First-principles data

LiMoN2 (space group R3m), -1% biaxial strain in the (10-10) plane
functional: DFT (PBE)
perpendicular strain ε⊥ along the (10-10) normal: 0.422 %

ordered Zr0.8Hf0.2O2 (space group Immm, No. 71)
functional: r²SCAN+D3(BJ)
calculated Eg^dir: 4.028 eV